DFT results

| Crystal | Symmetry | System | Method | Remark | Density of states within about 0.2 eV of the Fermi level [states/eV per atom] |
|---|---|---|---|---|---|
| AuZn3 | P63/mmc | on the lattice of PdZn3 | r²SCAN+SOC | - | 0.214 |
| Ti2CoAl3 | R-3m | - | r2SCAN | - | 0.854 |
| BaCuGaGe2 | I-4m2 | - | HSEsol | - | 0.204 |
| Ti3Si | Pm-3m | - | AM05 | doubtful: the average over energy may be far from the value at the Fermi level itself, and can even change the other way | 1.230 |